Ta4MoRuC2N4 [Cm], +1.5% biaxial strain in the (001) plane, other dimensions held | HSE06 hybrid DFT | calculated bandgap energy: 0.00 eV
zinc selenide [P6_3/mmc] | rev-vdW-DF2 | calculated bandgap energy: 0.00 eV [experiment: ZnSe (zincblende, F-43m): band gap 2.67 eV]
antimony [Imma] | HSE12 | calculated bandgap energy: 0.00 eV [experiment: Sb (amorphous): band gap 0.1 eV]
brookite TiO2 [Pbca], +3.38% shear strain between [001] and [010] | DFT (PBEsol) | calculated bandgap energy: 2.39 eV [experiment: unstrained TiO2 (brookite, Pbca): band gap 3.2 eV]